Simulation summary

monoclinic HfO2 (P21/c), W on Hf's site, net spin 2 μB at charge -2 and 1 μB at charge -3, in a metastable form at charge -3 | r2SCAN (remark: one charge is never the lowest (negative U); the same atoms are lower as another defect; one charge would lose its carrier to a band; such values missed their lab check) | relaxation energy (charge -2, from the geometry of charge -3) 1.17 eV
β-trisilicon tetranitride (P6_3/m, No. 176), Si_i, N↑ − N↓ equivalent to 0 μB at q = +2 and 1 μB at q = +1 | DD-r2SCAN (remark: such values missed their lab check) | relaxation energy (charge +2, from the geometry of charge +1) 0.81 eV | Huang Rhys factor (charge +2, from the geometry of charge +1) 16 | effective phonon energy (charge +2, along the +2/+1 configuration coordinate) 42 meV | relaxation energy (charge +1, from the geometry of charge +2) 0.73 eV | Huang Rhys factor (charge +1, from the geometry of charge +2) 24 | effective phonon energy (charge +1, along the +2/+1 configuration coordinate) 23 meV